DFT results

O/Ru(0001) system after a total O2 exposure of 3 L at T = 400 K | kinetic Monte Carlo on the mean of r2SCAN and BEEF-vdW | oxygen coverage 0.26 ML
O/Pd(111) system after a total O2 exposure of 1000 L at T = 350 K | kinetic Monte Carlo on r2SCAN (our DFT code) | oxygen coverage 0.25 ML
oxygen on a monolayer of Ru on Pt(111), after 1 L of O2 at 600 K | kinetic Monte Carlo on PET-MAD (a learned potential) | oxygen coverage 0.25 ML
oxygen on a monolayer of Pt on Ir(111), after 1000 L of O2 at 350 K | kinetic Monte Carlo on the mean of r2SCAN and BEEF-vdW | oxygen coverage 0.00 ML
oxygen on a monolayer of Rh on Ru(0001), after 30 L of O2 at 400 K | kinetic Monte Carlo on BEEF-vdW (VASP) | oxygen coverage 0.34 ML
oxygen on Pt(111), after 1000 L of O2 at 350 K | kinetic Monte Carlo on the mean of r2SCAN and BEEF-vdW (remark: a saddle wasn't confirmed) | oxygen coverage 0.088 ML
O/W(110) system after a total O2 exposure of 30 L at T = 400 K | kinetic Monte Carlo on PET-MAD (a learned potential) | oxygen coverage 0.75 ML
O/Rh(111) system after a total O2 exposure of 5 L at T = 300 K | kinetic Monte Carlo on the mean of r2SCAN and BEEF-vdW | oxygen coverage 0.33 ML
oxygen on Zr(0001), after 3 L of O2 at 350 K | kinetic Monte Carlo on r2SCAN (our DFT code) | oxygen coverage 0.095 ML
oxygen on the Ir(111)-supported Rh monolayer following 3 L O2 exposure at 400 K | kinetic Monte Carlo on PET-MAD (a learned potential) | oxygen coverage 0.51 ML
oxygen on the Pt(111)-supported Rh monolayer following 3 L O2 exposure at 350 K | kinetic Monte Carlo on the mean of r2SCAN and BEEF-vdW | oxygen coverage 0.29 ML
oxygen on the Ru(0001)-supported Pd monolayer following 100 L O2 exposure at 300 K | kinetic Monte Carlo on the mean of r2SCAN and BEEF-vdW | oxygen coverage 0.00 ML